Calculated properties

Ba3Pd4In2 (C2/m) by r2SCAN -> ε″ (interband, 3 eV) 10, ε″ (interband, 5 eV) 3.5